Calculated properties

InGaZnO₄ in a low-density amorphous state at 4.75 g/cm³, Zn atom (bonded to 4 O; 2.46 Å from the defect) at interstitial H (charge -1; as a hydroxyl; nearest metals Zn at 2.4 Å, Zn at 2.4 Å, Zn at 2.5 Å, Zn at 2.5 Å and Ga at 2.6 Å) by HSE06 on r2SCAN geometries (remark: such values missed their lab check; a learned potential made the glass; it may ionize in a larger cell; metals trap two of the electrons, and in HSE06 such forms are almost never as stable as charge +1) → zinc-67 quadrupolar coupling C_Q -25.9 MHz